crystal & symmetry & case & method & remark & substitution energy [eV] \\
\hline
AlGaAsSb & Cm, no. 8 & germanium at the gallium position (GeGa) (site 1 of 3), 1 of 9 replaced & DFT (PBEsol) & doubtful & 0.96 \\
CsCl-type PdSc & - & cadmium at the palladium position (CdPd), 1 of 16 replaced & DFT (PBEsol) & - & 1.33 \\